First-principles data

* Zr2CuPdAl2 (space group C2/m): optB88-vdW (remark: doubtful: it includes the strain energy of another functional's geometry) E_mix (ref. ZrCuAl and ZrPdAl, both Imma) 0.474 meV atom⁻¹
* Zr4CuPd3Al4 (space group No. 10): DFT (PBEsol) (remark: doubtful: the cells may be in different spin or electronic states, so their differences needn't come from the stated change) E_mix (ref. ZrCuAl and ZrPdAl, both Imma) 3.214 meV atom⁻¹